Calculations on a Cu$_5$P$_2$(110) slab (#72) (film thickness 10.2 Å) with DFT-HSE06 (remark: doubtful: it includes the strain energy of another functional's geometry) yield a surface energy of 0.95 J/m2.